Computed values

1. SSeW3 [No. 63]: rev-vdW-DF2 (remark: doubtful: it includes the strain energy of another functional's geometry) energy of mixing from W3S2 and W3Se2 in the I4/mmm structure 1.335 meV/atom